DFT results

* Fe2Pd3Ni3 (Pmmm): HSE06 hybrid DFT net spin moment 1.3 μB per atom